First-principles data

At the DFT-PBEsol level, a (11-20) slab of SrMg<sub>5</sub>P<sub>4</sub> (space group P-3m1, trigonal) (6.3 Å film) shows a CBM depth below vacuum of 3.55 eV.

At the hybrid DFT (HSE06) level, a (11-20) slab of Ti<sub>3</sub>Pt<sub>2</sub>NiGe<sub>3</sub> (space group P3m1, trigonal) (8.2 Å film) shows a computed lowest direct bandgap of 0.418 eV.

At the r2SCAN+rVV10 level, the (11-20) surface of CoOsF6 (space group R-3) (10.4 Å film) shows a CBM depth below vacuum of 6.11 eV.

According to r2SCAN+SOC, SrPt<sub>2</sub>ZnIn (space group I-4m2, tetragonal) has a mean density of states in a window of roughly ±0.4 eV centred on E<sub>F</sub> of 0.417 states/eV per atom.

According to hybrid DFT (HSE06), a (10-10) slab of Bi<sub>2</sub>AsTe (space group R-3m, rhombohedral) (6.5 Å film) (remark: doubtful: it includes the strain energy of another functional's geometry) has a surface energy σ of 0.35 J/m2.

According to DFT-PBEsol, a neutral In vacancy defect (next to 1 Au, 1 Cu and 6 Sn) in AuCuInSn<sub>3</sub> (space group P3m1, trigonal) (36-atom cell) has a mean density of states in a window of roughly ±0.4 eV centred on E<sub>F</sub> of 0.406 states/eV per atom.

At the DFT-PBEsol level, MnCoGa (space group I4mm) shows a magnetic moment of 1.40 Bohr magnetons per atom.

According to DFT (LDA), a (10-10) slab of Sc<sub>3</sub>Rh<sub>2</sub>In<sub>3</sub> (space group P-62m, hexagonal) (12.8 Å film) (remark: doubtful: it includes the strain energy of another functional's geometry) has a surface energy σ of 1.80 J/m2.

At the DFT (r2SCAN) level, a (010) slab of Ca<sub>6</sub>AgGa<sub>5</sub> (space group Cmmm, orthorhombic) (7.7 Å film) shows a work function Φ of 3.49 eV.

According to hybrid DFT (HSE06), MgCd<sub>3</sub>S<sub>2</sub>Te<sub>2</sub> (space group Cm, monoclinic) has a computed lowest direct bandgap of 1.718 eV.

According to hybrid DFT (HSE06), a Bi atom occupying a Si lattice site in Sn<sub>3</sub>Si<sub>3</sub>N<sub>8</sub> (space group P-6, hexagonal) (1 in 6) (remark: doubtful) has a computed widest DOS gap near the Fermi level E<sub>F</sub> of 0.921 eV, a total spin moment per cell of 0.000 Bohr magnetons and a largest local magnetic moment (spin contribution) of 0.000 Bohr magnetons.

According to B1WC, Rb2NiBr5 (space group I4mm) has a computed widest DOS gap near the Fermi level E<sub>F</sub> of 1.348 eV, a computed occupied-unoccupied gap of 1.348 eV and a largest local magnetic moment (spin contribution) of 0.906 Bohr magnetons.

At the DFT-PBEsol level, TiPd<sub>4</sub>Ni<sub>3</sub>Ge<sub>4</sub> (space group P-42m, tetragonal) (remark: without LO-TO splitting) shows a highest phonon wavenumber at q = 0 (without LO–TO splitting) of 307 cm-1.

According to HISS, a (001) slab of Al<sub>2</sub>V<sub>2</sub>O<sub>7</sub> (space group C2/c, monoclinic) (4.8 Å film) has an E<sub>vac</sub> − E<sub>VBM</sub> of 8.18 eV.

According to PET-MAD-S 1.6 (machine-learned potential), the (110) surface of RuPdAs (space group F-43m) (12.1 Å film) has a surface energy σ of 1.59 J/m2.

At the DFT (LDA) level, a neutral N interstitial in MoCuAl2 (space group Cmmm) (32-atom cell) shows a mean density of states in a window of roughly ±0.4 eV centred on E<sub>F</sub> of 0.379 states/eV per atom.

At the HISS level, In<sub>5</sub>NP<sub>3</sub>As (space group Cm, monoclinic) shows a computed energy gap of 0.38 eV.

At the DFT-PBEsol level, Cu2SnSiF12 (space group P-1) (remark: doubtful: two programs disagree under PBEsol) shows a magnetic moment of 0.00 Bohr magnetons per atom.

According to hybrid DFT (HSE06), a Na atom occupying a Ca lattice site in CaB<sub>2</sub>C<sub>2</sub> (space group I4/mcm, tetragonal) (1 in 8) has a computed widest DOS gap near the Fermi level E<sub>F</sub> of 1.067 eV and a computed occupied-unoccupied gap of 0.000 eV.

According to DFT-PBEsol, Ba2UMnS5O (space group I4mm) has a magnetic moment of 0.50 Bohr magnetons per atom.

According to hybrid DFT (HSE06), a (010) slab of Mg<sub>2</sub>Zn<sub>2</sub>Se<sub>3</sub>Te (space group Cm, monoclinic) (8.3 Å film) has a computed energy gap of 3.16 eV.

At the TM level, Al substituting for Au in Nb3AuN (space group R-3m) (1 in 7) (remark: doubtful: it includes the strain energy of another functional's geometry) shows a ΔE<sub>sub</sub> of 0.07 eV.

According to DFT (r2SCAN), a neutral Ti-on-Zr antisite (site 2 of 2) in Zr<sub>2</sub>Ti<sub>2</sub>CrN<sub>5</sub> (space group R3m, rhombohedral) (40-atom cell, from the pure elements) has a ΔE<sub>f</sub> of -0.06 eV.

At the DFT (r2SCAN) level, a neutral Zn-on-Sc antisite in ScZnCrO4 (space group Imma) (28-atom cell) (remark: doubtful) shows a total spin moment per cell of 0.320 Bohr magnetons and a largest local magnetic moment (spin contribution) of 2.425 Bohr magnetons.